{"compound": "SiOCH, modeled as methylated amorphous SiO2 with 2.8 Si-CH3 and 1.4 OH per nm²", "system": "reaction O-H* + Ru(tmm)(CO)3 → O-Ru(CO)3(tmm·H)* (Ru(tmm)(CO)3 = tricarbonyl(trimethylenemethane)ruthenium) at a full inhibitor layer of (dimethylamino)dimethyl(3,3,3-trifluoropropyl)silane (bound by SiMe2(C2H4CF3)(NMe2) + H* → SiC5H10F3* + C2H7N; 0.7 per nm²), 1.45 nm² supercell, gas pressure 10 Pa", "method": "transition-state theory on ωB97M-V//r2SCAN+rVV10", "remark": "not checked against measurements; an unconfirmed saddle; one patch of a glass that a learned potential made; the slab may have a lower form; with estimated vibrations", "log10 of the forward rate constant from the adsorbed state (s⁻¹) at 250 °C": -8.5}
{"compound": "gas-phase ion-pair formation e⁻ + Si2Me6 → SiMe2(SiMe3)⁺ + CH3⁻ + e⁻", "method": "ωB97M-V//ωB97X-D3(BJ)", "remark": "not checked against measurements", "thermochemical onset at 0 K [eV]": 9.69}
{"compound": "the aqueous conversion of [Sr(NH3)(OH)(H2O)5]⁺ (pentagonal bipyramidal, singlet) to [Sr(NH3)(OH)(H2O)6]⁺ (dodecahedral, singlet)", "system": "balanced by liquid water", "method": "ωB97M-V/SMD//B3LYP-D4 with no outer waters", "remark": "not checked against measurements", "standard Gibbs free energy change at 25 °C [kJ/mol]": 2.7}
{"compound": "wurtzite GaN", "space_group": "P63mc", "system": "As on N's site, neutral, 1e20 defects/cm³", "method": "HSE06 (partly with r2SCAN force constants) + T-matrix and Boltzmann transport", "remark": "the same calculation in r2SCAN missed its lab check", "average phonon-defect scattering rate at 1 THz due to the mass difference only [ns⁻¹]": 0.034, "average phonon-defect scattering rate at 1.5 THz due to the mass difference only [ns⁻¹]": 0.18, "average phonon-defect scattering rate at 2 THz due to the mass difference only [ns⁻¹]": 0.62, "average phonon-defect scattering rate at 3 THz due to the mass difference only [ns⁻¹]": 4.3, "average phonon-defect scattering rate at 4 THz due to the mass difference only [ns⁻¹]": 22, "average phonon-defect scattering rate at 6 THz due to the mass difference only [ns⁻¹]": 12}
{"compound": "α-Ge", "system": "substitutional molybdenum dopant, charge state 0, 2 unpaired spins, defect concentration 1e20 cm⁻³", "method": "PBEsol (partly with r2SCAN force constants) + T-matrix and Boltzmann transport", "remark": "the same calculation in r2SCAN missed its lab check; leaves out scattering by the defect's spin or reorientation; from a small supercell, whose images affect the defect strongly; the host's gap nearly or wholly closes in this functional", "average phonon-defect scattering rate at 0.5 THz due to the mass difference only [ns⁻¹]": 0.0015, "average phonon-defect scattering rate at 1 THz due to the mass difference only [ns⁻¹]": 0.030, "average phonon-defect scattering rate at 1.5 THz due to the mass difference only [ns⁻¹]": 0.33, "average phonon-defect scattering rate at 2 THz due to the mass difference only [ns⁻¹]": 2.7, "average phonon-defect scattering rate at 3 THz due to the mass difference only [ns⁻¹]": 2.6, "average phonon-defect scattering rate at 4 THz due to the mass difference only [ns⁻¹]": 0.82}
{"compound": "bare Cu(111)", "system": "ordered monolayer of the thiol C12H23F3S (R-SH → RS* + ½ H2, R = 12,12,12-trifluorododecyl), 3.04 molecules per nm², 1 per cell", "method": "r2SCAN+rVV10 on rev-vdW-DF2 geometries", "remark": "not checked against measurements", "work function Φ of the uncoated substrate [eV]": 4.94}
{"compound": "binding of the H2PO4⁻ anion to [Pb(H2O)6]²⁺ yielding [Pb(H2PO4)(H2O)4]⁺ + 2 H2O in water", "system": "ligand, in any protonation state: phosphate", "method": "LC-ωPBE-D3(BJ)/SMD//B3LYP-D4 with no outer waters", "remark": "the same calculation in ωB97M-V/SMD missed its lab check; the method's mean absolute error on like measurements is 8.8 log units", "log10 of the complex formation constant at 25 °C": 6.3}
{"compound": "a free-standing (001) film of 6 cation layers cut from monoclinic (P21/c) HfO2", "system": "2×1 cell, bare, doped with 2 N for O and 1 O vacancy per 53 Å² cell, dopants in the second cation layer", "method": "LDA on r2SCAN+rVV10 geometries", "remark": "the same calculation in r2SCAN+rVV10 missed its lab check", "segregation energy relative to dopants at the film center (negative when segregation is favored) [eV per N]": -0.036}
{"compound": "YNi2B2C", "space_group": "I4/mmm", "system": "r²SCAN geometry", "method": "PBEsol + Boltzmann transport with a constant mean free path", "remark": "the same calculation in r2SCAN missed its lab check", "apparent charge-carrier density from the modulus of the mean Hall constant at 295 K [×10²² cm⁻³]": 2.35, "Hall mobility at 295 K normalized to a 1 nm mean free path [cm² V⁻¹ s⁻¹]": 2.64}
{"compound": "H atom transfer from adsorbed AlH(CH3)Cl to the Al-terminated θ-CuAl2(001) surface, leaving Al(CH3)Cl*", "method": "optB88-vdW//rev-vdW-DF2", "remark": "this method puts whole depositions too far uphill", "reaction energy with each species adsorbed separately [eV]": 0.15}
{"compound": "Ga dangling bond (backed by three N) with Si in place of the Ga near the interface of Al2O3 on Al0.25Ga0.75N(0001)", "system": "0.8 Å from the Al2O3/Ga-face Al0.25Ga0.75N(0001) interface (interface 1), on the Al0.25Ga0.75N side", "method": "HISS", "remark": "one site in one model; shallow levels aren't counted; the defect moves or rebonds away from this site; its depth differs with its charge", "q(EF = E_VBM), Al0.25Ga0.75N [e]": 2, "lowest-energy charge state with the Fermi level at the Al0.25Ga0.75N CBM [e]": 0.00}
{"compound": "amorphous Ga2O3", "system": "Ga atom (bonded to 4 O; 3.58 Å from the defect) at interstitial H (charge +1; as a hydroxyl; nearest metals Ga at 2.4 Å, Ga at 2.5 Å, Ga at 2.6 Å, Ga at 2.7 Å and Ga at 3.2 Å)", "method": "HSE06 on r2SCAN geometries", "remark": "such values missed their lab check; a learned potential made the glass; the sign means little, as η is near 1", "gallium-71 quadrupolar coupling C_Q [MHz]": -17.4}
{"compound": "Σ41 (443)[1-10] symmetric tilt grain boundary in fcc Al", "method": "r²SCAN", "shortest Al–Al interatomic distance [angstrom]": 2.64}
{"compound": "Be-for-Al substitution at the (10-10) 180° domain wall of wurtzite-structure AlN", "system": "IDB*-type inversion domain wall (zigzag), defect in the -1 charge state, areal defect density 1/93 Å⁻²", "method": "r2SCAN+rVV10", "remark": "not checked against measurements; uncorrected for its images' field, which can attract the wall", "defect-to-DW binding energy (positive means attraction) [eV]": 0.159, "defect energy offset between the two domains, magnitude [eV]": 0.000}
{"compound": "initially pristine α-Al2O3(0001) after substitution of 2 F for each of 0.7 O atoms per nm²", "system": "surface area of 1.37 nm² per cell", "method": "r2SCAN+rVV10", "remark": "from a provisional projection", "ICOHP(F-Al), mean for added F bonded to 1 Al [eV]": -7.74, "average covalent bond order ICOBI between F and Al for newly added F bonded to 1 Al": 0.66}
{"compound": "antimonselite (Sb2Se3)", "system": "indium atom occupying an antimony lattice site, Wyckoff 4c, CN = 5 (Se), d_avg = 2.84 Å", "method": "r2SCAN+rVV10", "Q_Bader(In), q = 0 [e]": 1.17}
{"compound": "pristine (111) facet of Ir", "system": "ordered monolayer of the phosphonic acid C8H19O3P (R-PO(OH)2 → RPO3H* + ½ H2, R = octyl), areal density 5.24 nm⁻², 1-molecule supercell", "method": "r2SCAN+rVV10 on rev-vdW-DF2 geometries", "remark": "not checked against measurements", "work function Φ of the uncoated substrate [eV]": 5.64}
{"compound": "Sn_2 on single-layer WSe2", "system": "lowest-energy geometry found, no chemical reaction with the support", "method": "GGA-PBEsol", "remark": "the same calculation in r2SCAN+rVV10 missed its lab check; the program warned about an electronic state", "Eb = (E_slab + n E_atom − E_cluster/slab)/n [eV]": 1.97}
{"compound": "H2 adsorbed on F-precovered Mo(110) with 7.1 F atoms per nm²", "system": "in-plane cell area 1.12 nm²", "method": "rev-vdW-DF2", "remark": "the layer rearranges into a higher form than its reference, and a lower one may exist", "Bader net charge Q_ads [e]": -0.09, "change in surface work function after adsorption [eV]": -0.09, "highest harmonic wavenumber of the adsorbate [1/cm]": 2709}
{"compound": "h-BN-like AlN with 4.17% In substitution on the cation sublattice, layers constrained to be planar", "system": "unstressed, disorder represented by a single Al46In2N48 quasirandom cell", "method": "GGA-PBEsol", "remark": "not checked against measurements", "a [angstrom]": 3.317, "cell length c [angstrom]": 4.192}
{"compound": "(0001) surface of β-Si3N4 terminated by OH (6.0 nm⁻²) and NH (6.0 nm⁻²)", "system": "etch step (*N)2(*NH)Si(OH) + H2O(g) → (*N)(*NH)Si(OH)2 + *NH (H2O breaking the Si-N back bond (to *N)), simulation cell of 1.50 nm²", "method": "r2SCAN+rVV10", "remark": "the surface is metastable, as it has a lower form", "newly formed Si–O bond distance in the product state [angstrom]": 1.66, "newly formed N–H bond distance in the product state [angstrom]": 1.01}
{"compound": "Ti–N bond scission by HBr(aq) in the Ti(OH)3-NHTi(OH)3 cluster model of an oxidized Ti nitride surface", "system": "via initial addition of the incoming ligand to the metal, 1 M etchant as a preformed complex, 3 added explicit waters", "method": "B3LYP-D4/C-PCM", "remark": "this method missed its lab check; the metal has fewer neighbors than in many solids, so may react far more easily than its film; the metal may hold too few waters; ωB97M-V's barriers on metals are below measured ones; forms with a further bridge, which can be much lower, were left out", "ΔG at 25 °C from the lower to the upper of the two points defining the ωB97M-V barrier [kJ/mol]": 34.3}
{"compound": "surface reaction CH3N(C)CH2CNCH2_ads → CH3N(C)CH2CNCH_ads + H_ads on single-crystal Co(0001)", "method": "harmonic transition-state theory on RPBE//rev-vdW-DF2", "log10(kf/s⁻¹) at 200 °C": 7.9, "log10(kf/s⁻¹) at 300 °C": 8.9, "log10(kf/s⁻¹) at 400 °C": 9.5, "300 °C reverse rate constant per site at unit coverages, log10(k/s⁻¹)": 7.6}
{"compound": "amorphous mixed oxide of indium, gallium and zinc in the atomic proportions 2:2:1", "system": "O atom (bonded to 2 In and 2 Zn; 3.75 Å from the defect) at interstitial H (charge +1; as a hydroxyl; nearest metals Ga at 2.3 Å, Ga at 2.3 Å, Zn at 2.4 Å, Zn at 2.5 Å and In at 2.6 Å)", "method": "LAK on r2SCAN geometries", "remark": "such values missed their lab check; a learned potential made the glass; includes a lasting rearrangement of the glass", "¹⁷O QCC (C_Q) [MHz]": 3.54}